Relaxed structures from a DFT study of interstitial N at the Frank partial of vacancy type in Si (Fd-3m)

They can include metastable forms and reference structures, such as a clean host or a free molecule. Learned potentials proposed many of the starting structures, and made any amorphous part.

The defect in the dipole's cell (NSi616, charge -1), relaxed in r2SCAN:
617
Lattice="21.269 -20.057 -2.2998 19.0102 20.057 1.6686 0 0 15.3992" pbc="T T T"
Si 34.037 -6.04 -0.559
Si 34.04 -3.647 -0.574
Si 36.278 -2.784 -0.584
Si 36.322 -0.39 -0.594
Si 31.855 -7.034 -0.519
Si 29.61 -3.201 -0.477
Si 23 -13.385 -0.354
Si 23.031 -11.034 -0.365
Si 29.717 -10.589 -0.441
Si 25.259 -10.162 -0.398
Si 25.292 -7.806 -0.407
Si 20.739 -7.299 -0.37
Si 27.482 -6.808 -0.448
Si 20.732 -4.993 -0.38
Si 27.516 -4.44 -0.444
Si 16.345 -4.172 -0.358
Si 22.93 -4.215 -0.401
Si 22.755 -1.935 -0.403
Si 18.608 -1.139 -0.402
Si 24.86 -1.113 -0.442
Si 18.443 -17.281 -0.304
Si 20.715 -16.526 -0.323
Si 20.744 -14.176 -0.327
Si 16.196 -13.322 -0.281
Si 16.206 -10.961 -0.283
Si 18.486 -10.342 -0.324
Si 18.501 -8.024 -0.342
Si 14.023 -6.885 -0.292
Si 14.04 -4.551 -0.337
Si 29.682 -0.775 -0.283
Si 11.765 -9.719 -0.181
Si 11.734 -7.331 -0.156
Si 7.363 -6.056 -0.075
Si 7.396 -3.637 -0.035
Si 9.665 -2.888 -0.045
Si 0.576 0.392 0.046
Si 2.824 -0.379 0.059
Si 7.317 0.44 0.137
Si 9.55 -0.35 0.24
Si 27.829 -0.123 1.108
Si 13.182 -1.373 1.258
Si 33.132 -0.459 1.344
Si 39.718 -0.377 1.341
Si 37.475 0.393 1.335
Si 30.734 -6.323 1.435
Si 30.749 -3.902 1.441
Si 32.94 -2.886 1.379
Si 26.076 -1.633 1.448
Si 15.46 -1.14 1.408
Si 30.971 0.352 1.374
Si 30.666 2.896 1.432
Si 32.916 3.659 1.406
Si 32.935 6.075 1.435
Si 26.374 -13.252 1.542
Si 26.401 -10.875 1.525
Si 28.581 -9.87 1.49
Si 28.617 -7.479 1.483
Si 24.12 -7.154 1.523
Si 24.112 -4.834 1.52
Si 26.299 -3.913 1.478
Si 19.65 -1.918 1.522
Si 15.429 1.125 1.51
Si 28.56 7.353 1.516
Si 28.526 9.74 1.536
Si 21.867 -17.286 1.6
Si 24.124 -16.488 1.583
Si 17.328 -14.125 1.639
Si 24.146 -14.124 1.569
Si 19.603 -13.424 1.605
Si 19.627 -11.087 1.597
Si 21.879 -10.321 1.564
Si 15.119 -10.094 1.649
Si 21.896 -7.991 1.552
Si 15.116 -7.75 1.628
Si 17.406 -7.24 1.587
Si 17.429 -4.942 1.566
Si 19.649 -4.224 1.551
Si 12.969 -3.659 1.587
Si 21.804 -1.151 1.554
Si 21.742 1.15 1.621
Si 17.537 1.947 1.572
Si 23.961 4.176 1.618
Si 26.263 4.562 1.645
Si 19.56 5.004 1.64
Si 26.272 6.898 1.61
Si 21.789 8.038 1.636
Si 21.803 10.357 1.646
Si 24.084 10.981 1.617
Si 24.097 13.342 1.632
Si 12.846 -10.646 1.727
Si 23.899 1.9 1.666
Si 17.36 4.226 1.658
Si 12.773 4.424 1.729
Si 19.549 7.311 1.661
Si 14.991 7.81 1.708
Si 15.023 10.17 1.722
Si 17.251 11.046 1.689
Si 17.281 13.398 1.699
Si 19.537 14.189 1.673
Si 19.566 16.54 1.689
Si 21.84 17.294 1.674
Si 8.417 -6.999 1.835
Si 10.662 -6.373 1.794
Si 10.665 -3.954 1.837
Si 12.802 6.802 1.753
Si 10.564 10.613 1.785
Si 3.98 -3.548 1.922
Si 6.251 -2.802 1.908
Si 10.693 3.146 1.931
Si 6.233 3.663 1.941
Si 6.244 6.058 1.914
Si 8.421 7.061 1.881
Si 6.2 -0.388 2.038
Si 3.963 0.408 1.996
Si 3.998 2.802 1.956
Si 10.563 0.678 2.219
N 28.316 0.319 2.744
Si 12.602 -0.127 3.123
Si 29.797 -0.504 3.222
Si 31.874 -7.065 3.342
Si 34.049 -6.054 3.3
Si 34.069 -3.66 3.3
Si 29.575 -3.062 3.322
Si 36.301 -2.789 3.275
Si 16.467 -1.902 3.346
Si 36.388 -0.395 3.282
Si 34.177 0.405 3.277
Si 34.05 2.821 3.326
Si 36.315 3.569 3.301
Si 29.717 -10.593 3.409
Si 25.294 -7.793 3.447
Si 27.481 -6.773 3.412
Si 27.507 -4.388 3.413
Si 18.613 -1.14 3.429
Si 14.209 1.582 3.423
Si 29.674 3.97 3.379
Si 29.646 6.389 3.411
Si 31.885 7.024 3.375
Si 20.721 -16.523 3.531
Si 20.748 -14.173 3.527
Si 23.003 -13.382 3.499
Si 23.033 -11.029 3.487
Si 18.489 -10.338 3.527
Si 25.262 -10.153 3.455
Si 18.508 -8.019 3.51
Si 20.747 -7.292 3.483
Si 20.744 -4.984 3.475
Si 14.041 -4.551 3.513
Si 16.347 -4.17 3.489
Si 22.949 -4.209 3.458
Si 22.86 -1.922 3.468
Si 25.006 -1.136 3.465
Si 25.034 1.12 3.542
Si 18.561 1.16 3.488
Si 20.708 1.929 3.53
Si 27.378 3.618 3.544
Si 22.878 4.952 3.539
Si 25.182 7.772 3.531
Si 25.176 10.117 3.532
Si 27.45 10.67 3.474
Si 18.45 -17.277 3.555
Si 16.197 -13.319 3.572
Si 16.208 -10.957 3.568
Si 14.024 -6.884 3.557
Si 13.972 3.868 3.627
Si 20.659 4.236 3.554
Si 16.16 4.822 3.592
Si 16.157 7.149 3.622
Si 22.894 7.253 3.551
Si 18.383 7.998 3.59
Si 18.403 10.331 3.606
Si 20.656 11.102 3.575
Si 20.684 13.441 3.591
Si 16.138 14.14 3.631
Si 22.961 14.147 3.563
Si 16.159 16.504 3.635
Si 18.418 17.303 3.62
Si 11.766 -9.719 3.669
Si 11.735 -7.33 3.694
Si 11.667 7.498 3.692
Si 11.703 9.889 3.699
Si 13.883 10.891 3.656
Si 13.91 13.267 3.659
Si 7.362 -6.053 3.774
Si 7.395 -3.635 3.815
Si 9.665 -2.888 3.805
Si 27.354 1.282 3.842
Si 9.561 6.327 3.803
Si 2.829 -0.378 3.915
Si 0.585 0.393 3.905
Si 7.368 2.877 3.869
Si 9.549 3.895 3.851
Si 7.314 0.44 3.989
Si 9.548 -0.349 4.09
Si 13.187 -1.374 5.104
Si 30.729 -3.875 5.221
Si 32.921 -2.867 5.216
Si 15.466 -1.14 5.25
Si 33.03 -0.428 5.16
Si 39.733 -0.379 5.205
Si 30.821 0.4 5.165
Si 37.497 0.396 5.213
Si 28.579 -9.87 5.337
Si 28.616 -7.479 5.327
Si 30.724 -6.309 5.254
Si 15.42 1.126 5.344
Si 30.649 2.927 5.302
Si 32.914 3.663 5.27
Si 32.935 6.079 5.289
Si 24.124 -16.489 5.436
Si 24.146 -14.125 5.421
Si 26.373 -13.253 5.392
Si 19.627 -11.085 5.448
Si 26.401 -10.876 5.376
Si 21.881 -10.315 5.416
Si 21.902 -7.983 5.406
Si 17.403 -7.242 5.436
Si 24.128 -7.136 5.379
Si 17.426 -4.944 5.415
Si 24.129 -4.81 5.383
Si 19.645 -4.225 5.399
Si 26.319 -3.864 5.37
Si 12.97 -3.659 5.436
Si 19.644 -1.919 5.352
Si 21.797 -1.156 5.379
Si 21.778 1.145 5.429
Si 17.524 1.949 5.392
Si 23.952 1.883 5.45
Si 23.971 4.164 5.445
Si 26.275 4.543 5.447
Si 26.279 6.886 5.438
Si 28.567 7.345 5.354
Si 28.529 9.735 5.38
Si 21.866 -17.288 5.455
Si 17.323 -14.127 5.492
Si 19.6 -13.424 5.457
Si 15.114 -10.098 5.501
Si 15.113 -7.753 5.478
Si 26.122 -1.57 5.467
Si 17.357 4.228 5.501
Si 19.556 5.007 5.478
Si 19.546 7.314 5.504
Si 21.784 8.042 5.474
Si 21.801 10.361 5.49
Si 17.252 11.046 5.539
Si 24.081 10.99 5.457
Si 24.095 13.349 5.478
Si 19.538 14.19 5.524
Si 19.567 16.54 5.54
Si 21.841 17.295 5.526
Si 12.84 -10.65 5.578
Si 10.662 -6.373 5.643
Si 12.773 4.424 5.578
Si 12.802 6.802 5.602
Si 14.991 7.811 5.557
Si 15.024 10.17 5.573
Si 10.573 10.593 5.641
Si 17.282 13.398 5.55
Si 8.418 -7 5.681
Si 10.666 -3.953 5.687
Si 8.421 7.059 5.731
Si 3.979 -3.549 5.774
Si 6.251 -2.802 5.759
Si 3.998 2.801 5.809
Si 10.693 3.147 5.78
Si 6.233 3.662 5.793
Si 6.244 6.057 5.765
Si 6.201 -0.388 5.892
Si 27.742 0.116 5.901
Si 3.964 0.408 5.852
Si 10.566 0.679 6.068
Si 29.733 -0.666 6.956
Si 12.607 -0.125 6.969
Si 34.04 -6.044 7.145
Si 34.048 -3.649 7.144
Si 36.285 -2.788 7.122
Si 36.335 -0.394 7.121
Si 34.101 0.399 7.117
Si 31.861 -7.045 7.176
Si 29.604 -3.141 7.154
Si 16.471 -1.903 7.19
Si 34.037 2.817 7.186
Si 36.306 3.565 7.156
Si 29.625 3.977 7.245
Si 31.872 7.018 7.229
Si 22.998 -13.385 7.349
Si 23.03 -11.032 7.337
Si 29.717 -10.59 7.256
Si 25.259 -10.157 7.306
Si 25.294 -7.798 7.299
Si 20.737 -7.3 7.333
Si 27.485 -6.791 7.267
Si 20.73 -4.994 7.325
Si 27.516 -4.414 7.278
Si 16.346 -4.171 7.338
Si 22.929 -4.216 7.312
Si 22.754 -1.935 7.332
Si 18.618 -1.14 7.27
Si 18.541 1.16 7.301
Si 14.217 1.583 7.269
Si 20.681 1.932 7.317
Si 29.627 6.394 7.268
Si 27.45 10.668 7.319
Si 18.433 -17.283 7.409
Si 20.709 -16.528 7.382
Si 20.742 -14.177 7.378
Si 16.182 -13.331 7.423
Si 16.199 -10.968 7.419
Si 18.481 -10.346 7.377
Si 18.498 -8.027 7.36
Si 14.023 -6.885 7.408
Si 14.04 -4.551 7.362
Si 24.859 -1.11 7.355
Si 27.314 3.684 7.399
Si 20.652 4.239 7.388
Si 16.161 4.821 7.439
Si 22.87 4.956 7.363
Si 22.889 7.257 7.384
Si 25.173 7.786 7.35
Si 18.384 7.998 7.437
Si 25.172 10.127 7.366
Si 20.657 11.102 7.424
Si 20.684 13.441 7.441
Si 22.961 14.146 7.414
Si 11.762 -9.72 7.52
Si 11.733 -7.331 7.543
Si 24.822 1.156 7.463
Si 13.973 3.868 7.475
Si 16.158 7.149 7.471
Si 11.671 7.491 7.547
Si 18.403 10.331 7.455
Si 13.887 10.885 7.511
Si 13.917 13.261 7.519
Si 16.143 14.136 7.486
Si 16.167 16.5 7.497
Si 18.424 17.301 7.476
Si 7.363 -6.056 7.623
Si 11.709 9.879 7.556
Si 7.396 -3.637 7.665
Si 9.666 -2.888 7.654
Si 27.092 1.396 7.704
Si 7.37 2.876 7.72
Si 9.551 3.894 7.702
Si 9.563 6.325 7.654
Si 2.828 -0.38 7.772
Si 0.582 0.392 7.769
Si 7.32 0.439 7.839
Si 9.555 -0.349 7.942
Si 30.705 0.354 8.949
Si 13.187 -1.371 8.951
Si 32.949 -0.423 9.012
Si 30.724 -6.314 9.106
Si 30.733 -3.885 9.088
Si 32.91 -2.862 9.07
Si 15.465 -1.139 9.093
Si 39.693 -0.378 9.054
Si 37.436 0.389 9.068
Si 30.602 2.902 9.144
Si 32.878 3.642 9.123
Si 32.917 6.063 9.141
Si 26.373 -13.254 9.241
Si 26.401 -10.877 9.226
Si 28.581 -9.877 9.188
Si 28.618 -7.488 9.182
Si 24.123 -7.137 9.227
Si 24.12 -4.81 9.23
Si 26.306 -3.855 9.211
Si 19.61 -1.925 9.216
Si 15.434 1.127 9.189
Si 17.541 1.948 9.235
Si 28.549 7.354 9.208
Si 28.524 9.74 9.231
Si 21.866 -17.289 9.301
Si 24.123 -16.489 9.283
Si 17.309 -14.14 9.342
Si 24.145 -14.126 9.27
Si 19.588 -13.432 9.306
Si 19.621 -11.092 9.297
Si 21.875 -10.319 9.265
Si 21.897 -7.986 9.255
Si 15.107 -7.76 9.328
Si 17.395 -7.249 9.287
Si 17.417 -4.95 9.265
Si 19.635 -4.231 9.251
Si 12.969 -3.657 9.285
Si 26.042 -1.564 9.294
Si 21.75 -1.149 9.257
Si 21.607 1.149 9.272
Si 23.719 1.939 9.299
Si 17.359 4.226 9.347
Si 23.922 4.204 9.299
Si 26.216 4.632 9.275
Si 19.558 5.005 9.324
Si 26.247 6.949 9.274
Si 21.787 8.038 9.319
Si 21.802 10.357 9.337
Si 24.082 10.984 9.305
Si 24.097 13.344 9.327
Si 12.833 -10.66 9.428
Si 15.106 -10.106 9.351
Si 12.778 4.42 9.431
Si 19.548 7.312 9.351
Si 14.995 7.807 9.41
Si 15.026 10.167 9.427
Si 17.254 11.043 9.392
Si 17.284 13.396 9.406
Si 19.54 14.187 9.377
Si 19.568 16.538 9.397
Si 21.842 17.293 9.379
Si 8.418 -7 9.533
Si 10.662 -6.372 9.493
Si 10.666 -3.953 9.536
Si 12.806 6.798 9.456
Si 10.568 10.605 9.483
Si 3.982 -3.553 9.625
Si 6.253 -2.804 9.609
Si 27.65 0.128 9.645
Si 10.698 3.145 9.631
Si 6.235 3.663 9.642
Si 6.245 6.058 9.614
Si 8.422 7.061 9.579
Si 6.205 -0.39 9.741
Si 3.97 0.407 9.701
Si 4.001 2.801 9.658
Si 10.575 0.678 9.921
Si 29.612 -0.679 10.781
Si 12.621 -0.123 10.823
Si 31.858 -7.042 11.034
Si 34.032 -6.033 10.998
Si 34.028 -3.636 11.009
Si 29.564 -3.14 10.996
Si 36.265 -2.783 10.976
Si 16.446 -1.905 11.044
Si 36.248 -0.389 10.979
Si 33.972 0.374 11.021
Si 33.998 2.791 11.04
Si 36.276 3.551 11.006
Si 29.72 -10.597 11.105
Si 25.29 -7.8 11.146
Si 27.476 -6.796 11.112
Si 27.502 -4.422 11.116
Si 18.584 -1.137 11.127
Si 14.238 1.581 11.122
Si 29.581 3.963 11.095
Si 29.61 6.382 11.114
Si 31.857 7.005 11.079
Si 18.437 -17.284 11.246
Si 20.71 -16.527 11.226
Si 20.742 -14.177 11.224
Si 22.998 -13.385 11.197
Si 23.03 -11.033 11.185
Si 18.474 -10.353 11.226
Si 25.257 -10.159 11.154
Si 18.494 -8.033 11.209
Si 20.733 -7.305 11.183
Si 20.726 -4.998 11.175
Si 14.035 -4.553 11.212
Si 16.339 -4.174 11.188
Si 22.925 -4.219 11.163
Si 22.747 -1.941 11.19
Si 24.849 -1.109 11.217
Si 18.506 1.163 11.178
Si 24.63 1.151 11.231
Si 20.636 1.941 11.211
Si 27.258 3.773 11.19
Si 20.639 4.247 11.248
Si 22.853 4.975 11.232
Si 22.88 7.271 11.246
Si 25.166 7.795 11.218
Si 25.169 10.132 11.225
Si 27.448 10.669 11.173
Si 16.164 -13.346 11.271
Si 16.191 -10.979 11.268
Si 14.019 -6.887 11.257
Si 26.84 1.532 11.291
Si 13.979 3.864 11.328
Si 16.168 4.816 11.292
Si 16.164 7.143 11.323
Si 18.39 7.991 11.29
Si 18.407 10.325 11.307
Si 20.661 11.095 11.276
Si 20.687 13.434 11.293
Si 16.135 14.141 11.336
Si 22.964 14.14 11.266
Si 16.151 16.505 11.349
Si 18.411 17.301 11.326
Si 11.76 -9.722 11.368
Si 11.73 -7.333 11.393
Si 11.669 7.498 11.394
Si 11.703 9.89 11.401
Si 13.883 10.892 11.359
Si 13.906 13.27 11.368
Si 7.363 -6.056 11.475
Si 7.398 -3.638 11.515
Si 9.667 -2.888 11.505
Si 9.552 3.894 11.55
Si 9.564 6.325 11.502
Si 2.826 -0.382 11.613
Si 0.578 0.391 11.604
Si 7.372 2.876 11.569
Si 7.322 0.439 11.688
Si 9.556 -0.35 11.791
Si 13.188 -1.37 12.809
Si 30.719 -3.863 12.941
Si 32.885 -2.824 12.927
Si 32.719 -0.383 12.925
Si 39.7 -0.38 12.885
Si 37.449 0.388 12.883
Si 28.582 -9.881 13.033
Si 28.618 -7.495 13.023
Si 30.71 -6.298 12.958
Si 15.467 -1.14 12.959
Si 30.098 0.341 12.966
Si 30.508 2.874 13.011
Si 32.825 3.599 12.972
Si 32.896 6.034 12.989
Si 21.864 -17.288 13.147
Si 24.123 -16.49 13.131
Si 24.145 -14.127 13.118
Si 26.373 -13.256 13.089
Si 19.627 -11.086 13.145
Si 26.401 -10.881 13.072
Si 21.882 -10.311 13.113
Si 21.907 -7.975 13.102
Si 17.395 -7.248 13.136
Si 24.136 -7.117 13.075
Si 17.415 -4.95 13.114
Si 24.149 -4.781 13.075
Si 19.63 -4.231 13.099
Si 26.34 -3.793 13.05
Si 12.97 -3.657 13.136
Si 19.585 -1.926 13.063
Si 26.188 -1.465 13.083
Si 21.718 -1.147 13.094
Si 27.67 0.454 13.133
Si 15.433 1.125 13.06
Si 21.617 1.153 13.147
Si 17.539 1.947 13.122
Si 26.224 4.614 13.147
Si 26.249 6.935 13.139
Si 28.549 7.346 13.062
Si 28.523 9.734 13.083
Si 17.318 -14.135 13.184
Si 19.596 -13.426 13.152
Si 15.109 -10.103 13.199
Si 15.107 -7.758 13.176
Si 23.735 1.936 13.175
Si 17.359 4.225 13.208
Si 23.925 4.201 13.154
Si 19.559 5.004 13.19
Si 19.549 7.311 13.211
Si 21.788 8.039 13.186
Si 21.802 10.357 13.196
Si 17.254 11.042 13.239
Si 24.083 10.981 13.167
Si 24.098 13.342 13.183
Si 19.538 14.185 13.224
Si 19.566 16.536 13.241
Si 21.84 17.291 13.226
Si 12.837 -10.655 13.276
Si 10.662 -6.373 13.343
Si 12.777 4.422 13.279
Si 12.804 6.801 13.303
Si 14.995 7.807 13.258
Si 15.025 10.167 13.273
Si 10.566 10.608 13.335
Si 17.281 13.395 13.251
Si 8.418 -7.001 13.383
Si 10.667 -3.953 13.387
Si 8.423 7.056 13.428
Si 3.981 -3.551 13.473
Si 6.252 -2.803 13.458
Si 3.966 0.407 13.545
Si 4 2.801 13.506
Si 10.696 3.147 13.481
Si 6.234 3.661 13.49
Si 6.245 6.055 13.462
Si 6.203 -0.389 13.587
Si 10.569 0.679 13.77
Si 12.609 -0.124 14.676
Si 34.076 0.374 14.756
Si 36.294 3.556 14.844
Si 16.464 -1.903 14.907
Si 34.026 2.792 14.867
Si 31.867 7.013 14.925
Si 14.223 1.582 14.98
Si 29.609 3.981 14.956
Si 29.622 6.394 14.977
Si 27.449 10.667 15.024
Si 18.543 1.161 15.053
Si 24.744 1.151 15.076
Si 26.979 1.496 15.076
Si 20.685 1.933 15.104
Si 27.293 3.76 15.08
Si 20.654 4.239 15.11
Si 16.164 4.819 15.146
Si 22.872 4.958 15.099
Si 22.89 7.257 15.107
Si 25.178 7.773 15.088
Si 18.387 7.995 15.143
Si 25.174 10.117 15.085
Si 20.659 11.099 15.128
Si 20.685 13.438 15.142
Si 22.962 14.142 15.116
Si 13.975 3.867 15.179
Si 16.16 7.147 15.174
Si 11.667 7.499 15.243
Si 18.404 10.328 15.157
Si 13.882 10.89 15.205
Si 13.906 13.267 15.211
Si 16.135 14.14 15.181
Si 16.153 16.503 15.188
Si 18.413 17.3 15.17
Si 11.702 9.89 15.251
Si 7.37 2.877 15.418
Si 9.55 3.895 15.4
Si 9.562 6.327 15.353
